amorphous InGaZnO4 (cooled at 3 K/ps), O atom (bonded to 1 In, 1 Ga and 1 Zn; 3.62 Å from the defect) at interstitial H (charge +1; as a hydroxyl; nearest metals Zn at 2.4 Å, Zn at 2.5 Å, In at 2.6 Å, Ga at 2.9 Å and In at 3.0 Å) by LAK on r2SCAN geometries (remark: such values missed their lab check; a learned potential made the glass; includes a lasting rearrangement of the glass) -> ¹⁷O quadrupolar coupling constant C_Q 3.20 MHz
low quartz (SiO2), B at an interstitial site (B_i), charge +2, spin 1/2, about C1 symmetry, nucleus: O with 2 Si at 1.61 to 1.62 Å, 3.14 Å from the atom with the most spin by r2SCAN on HSE06 geometries (remark: this charge is never the stable one) -> electric quadrupole interaction constant eQV_zz/h of O-17 -5.10 MHz, ∫(ρ↑ − ρ↓) dV over the atom's Voronoi cell 0.023 electrons
reaction Ru(Me-amd)2(CO)* → Ru(Me-amd)2* + CO* on Ru(10-11), Me-amd: N,N'-dimethylacetamidinate by optB88-vdW//rev-vdW-DF2 (remark: this method puts whole depositions too far uphill) -> reaction energy at infinite separation of the adsorbed species -0.44 eV
Ag at the Σ19 (116)[1-10] symmetric tilt grain boundary in bcc Mo, one solute atom per 0.61 nm² by RPBE (remark: the same calculation in r2SCAN missed its lab check) -> impurity segregation energy from substitutional solution in bulk molybdenum, energetically most favourable site (negative if bound) -1.29 eV
dissociation of gaseous NiOF⁺ into NiO and F⁺ by ωB97M-V//ωB97X-D3(BJ) (remark: not checked against measurements; the double hybrid and the other functionals disagree; unsure, as CCSD(T) disagrees; a ground state's spin is unsure) -> dissociation energy D_0 10.48 eV
an extra F atom in amorphous W2N, mean over cells by r2SCAN on a learned potential's geometries (remark: a learned potential made the glass; too high, as those sites weren't relaxed in DFT) -> median energy of its other sites above the most stable 3.13 eV
Pca2_1 ZrO2 (010) slab in vacuum (6 cation layers), top and bottom surfaces each with 1 adsorbed HF per 27 Å² cell, polar direction c by HSE06 on r2SCAN+rVV10 geometries (remark: not checked against measurements; sensitive to the arrangement of H; the k-mesh can miss a band edge) -> ionisation energy (mean of both faces) 8.98 eV, electron affinity χ (two-surface average) 3.44 eV, theoretical E_gap (counting any surface states) 5.55 eV
Sb(NMe2)3 adsorbed on hydroxylated α-Al2O3(0001), with 15.3 bridging OH per nm², coverage 0.73 per nm², intact by r2SCAN+rVV10 (remark: not checked against measurements) -> E_ads (negative for stable adsorption) -0.86 eV
the gas-phase reaction CoCp(CO)2 + Si(NH2)4 → Co(NH2)(CO)2 + Si(NH2)3(cyclo[CHCHCHCHCH]), second reactant: a molecular model of an amino group; surface modeled: silicon nitride by ωB97X-D3(BJ) (remark: another of the model's groups binds in the highest saddle, which may lie too low) -> entropy change from separated reactants to the triplet-path TS at 298 K and 1 bar -167.4 J/(mol K), ΔE_ZPE (triplet TS minus separated reactants) 0.0 kJ/mol
wurtzite Al0.67Sc0.33N with germanium substituted on 6.25% of cation sites and a compensating cation-vacancy concentration of 2.08% of cation sites, relaxed lattice parameters and positions (zero stress), one Al28Sc16Ge3N48 SQS, no configurational averaging by DFT (r2SCAN) (remark: the same calculation in r2SCAN+rVV10 missed its lab check) -> piezoelectric coupling coefficient kt^2 19.7 %
OH-terminated m-HfO2(-111) (terminal OH: 2.3 nm⁻², bridging OH: 2.3 nm⁻²), surface Hf atom (bonded to 6 O, and to F of the adsorbate; 1.9 Å below the adsorbate-free surface's top heavy atom) beside intact adsorbed CHF3, at a coverage of 0.76/nm² by r2SCAN+rVV10 -> Hf-O bond length (min) 2.00 Å, longest Hf-O bond distance 2.23 Å, hafnium–fluorine bond distance to the adsorbate 2.45 Å
gaseous VOBr2, name: dibromooxovanadium by CCSD(T)//ωB97X-D3(BJ) (remark: not checked against measurements) -> electron affinity (vertical) 2.51 eV, adiabatic electron affinity EA_ad 2.85 eV, E(neutral) − E(anion) at the anion's equilibrium geometry 3.13 eV
C2/TiSi2(021) adsorption system (C49 phase, Si outermost layer, axes ordered a < c < b) by optB88-vdW//rev-vdW-DF2 (remark: the same calculation in rev-vdW-DF2 missed its lab check) -> energy of formation from CH4(g) and H2(g) 3.39 eV